DFT results

With r2SCAN, we obtain for the silver cobalt selenide AgCoSe2 [C2/m] a plasma frequency of 0.32 eV, a rms Fermi velocity of 1.64 ×10⁵ m/s, a resistivity times mean free path of 857 ×10⁻¹⁶ Ω m², a lowest plasma frequency of 0.31 eV, a highest plasma frequency of 0.33 eV and a resistivity times mean free path along best axis of 819 ×10⁻¹⁶ Ω m². With r²SCAN+rVV10, we obtain for the strontium copper bismuth arsenide SrCuBiAs [P4/nmm] a plasma frequency of 5.59 eV, a rms Fermi velocity of 8.43 ×10⁵ m/s, a resistivity times mean free path of 15.1 ×10⁻¹⁶ Ω m², a lowest plasma frequency of 1.53 eV, a highest plasma frequency of 6.76 eV and a resistivity times mean free path along best axis of 10.5 ×10⁻¹⁶ Ω m². With r2SCAN, we obtain for Ca2ScAu2 intermetallic [P4/mbm] a plasma frequency of 2.60 eV, a rms Fermi velocity of 2.93 ×10⁵ m/s, a resistivity times mean free path of 23.6 ×10⁻¹⁶ Ω m², a lowest plasma frequency of 2.36 eV, a highest plasma frequency of 3.03 eV and a resistivity times mean free path along best axis of 17.9 ×10⁻¹⁶ Ω m². With r2SCAN, we obtain for Fe2NiPt3 intermetallic [P4/mmm] a plasma frequency of 6.53 eV, a rms Fermi velocity of 4.84 ×10⁵ m/s, a resistivity times mean free path of 7.40 ×10⁻¹⁶ Ω m², a lowest plasma frequency of 5.63 eV, a highest plasma frequency of 6.94 eV and a resistivity times mean free path along best axis of 6.01 ×10⁻¹⁶ Ω m². With r2SCAN, we obtain for LaY11 intermetallic [P6/mmm] a plasma frequency of 2.02 eV, a rms Fermi velocity of 2.21 ×10⁵ m/s, a resistivity times mean free path of 27.9 ×10⁻¹⁶ Ω m², a lowest plasma frequency of 1.53 eV, a highest plasma frequency of 2.75 eV and a resistivity times mean free path along best axis of 16.0 ×10⁻¹⁶ Ω m². Calculations on PtBi3 intermetallic [Im-3] with r²SCAN+rVV10 yield a plasma frequency of 3.58 eV, a rms Fermi velocity of 5.20 ×10⁵ m/s and a resistivity times mean free path of 22.2 ×10⁻¹⁶ Ω m². With r2SCAN, we obtain for TiV8 [I4/mmm] a plasma frequency of 4.04 eV, a rms Fermi velocity of 2.84 ×10⁵ m/s, a resistivity times mean free path of 9.40 ×10⁻¹⁶ Ω m², a lowest plasma frequency of 3.49 eV, a highest plasma frequency of 4.96 eV and a resistivity times mean free path along best axis of 6.83 ×10⁻¹⁶ Ω m². With r²SCAN+rVV10, we obtain for Rb3PaNp2Se6 [C2/m] a plasma frequency of 0.75 eV, a rms Fermi velocity of 1.18 ×10⁵ m/s, a resistivity times mean free path of 127 ×10⁻¹⁶ Ω m², a lowest plasma frequency of 0.62 eV, a highest plasma frequency of 0.95 eV and a resistivity times mean free path along best axis of 87.0 ×10⁻¹⁶ Ω m². Calculations on Fe5RuAl6 intermetallic [P2/m] with r2SCAN yield a plasma frequency of 2.57 eV, a rms Fermi velocity of 3.04 ×10⁵ m/s, a resistivity times mean free path of 24.8 ×10⁻¹⁶ Ω m², a lowest plasma frequency of 2.19 eV, a highest plasma frequency of 2.94 eV and a resistivity times mean free path along best axis of 20.5 ×10⁻¹⁶ Ω m². With r2SCAN, we obtain for Ti2FeNiIr2Al2 [P-4m2] a plasma frequency of 3.64 eV, a rms Fermi velocity of 4.12 ×10⁵ m/s, a resistivity times mean free path of 15.5 ×10⁻¹⁶ Ω m², a lowest plasma frequency of 2.98 eV, a highest plasma frequency of 3.94 eV and a resistivity times mean free path along best axis of 13.3 ×10⁻¹⁶ Ω m². Calculations on V6CrAl intermetallic [Pm-3] with r2SCAN yield a plasma frequency of 2.71 eV, a rms Fermi velocity of 2.11 ×10⁵ m/s, a resistivity times mean free path of 15.4 ×10⁻¹⁶ Ω m² and a spin polarisation of current of 0.0 %. Calculations on ZrCrMn intermetallic [Imma] with r2SCAN yield a plasma frequency of 3.38 eV, a rms Fermi velocity of 2.90 ×10⁵ m/s, a resistivity times mean free path of 13.1 ×10⁻¹⁶ Ω m², a lowest plasma frequency of 2.98 eV, a highest plasma frequency of 3.75 eV and a resistivity times mean free path along best axis of 10.8 ×10⁻¹⁶ Ω m². With r²SCAN+rVV10, we obtain for the strontium nickel iridium germanide Sr2NiIrGe2 [Ibam] a plasma frequency of 2.84 eV, a rms Fermi velocity of 3.97 ×10⁵ m/s, a resistivity times mean free path of 25.7 ×10⁻¹⁶ Ω m², a lowest plasma frequency of 2.44 eV, a highest plasma frequency of 3.44 eV and a resistivity times mean free path along best axis of 17.8 ×10⁻¹⁶ Ω m². Calculations on CaZn5Ga2 intermetallic [Immm] with r2SCAN yield a plasma frequency of 5.86 eV, a rms Fermi velocity of 10.4 ×10⁵ m/s, a resistivity times mean free path of 15.2 ×10⁻¹⁶ Ω m², a lowest plasma frequency of 5.37 eV, a highest plasma frequency of 6.28 eV and a resistivity times mean free path along best axis of 13.8 ×10⁻¹⁶ Ω m². With r2SCAN, we obtain for the copper titanium sulfide Cu2TiS4 [Imma] a plasma frequency of 1.10 eV, a rms Fermi velocity of 2.15 ×10⁵ m/s, a resistivity times mean free path of 94.1 ×10⁻¹⁶ Ω m², a lowest plasma frequency of 0.72 eV, a highest plasma frequency of 1.48 eV and a resistivity times mean free path along best axis of 55.9 ×10⁻¹⁶ Ω m². Calculations on the rhodium silicide Rh12Si5 [I4/m] with r2SCAN yield a plasma frequency of 2.80 eV, a rms Fermi velocity of 2.21 ×10⁵ m/s, a resistivity times mean free path of 15.7 ×10⁻¹⁶ Ω m², a lowest plasma frequency of 2.11 eV, a highest plasma frequency of 3.83 eV and a resistivity times mean free path along best axis of 9.32 ×10⁻¹⁶ Ω m².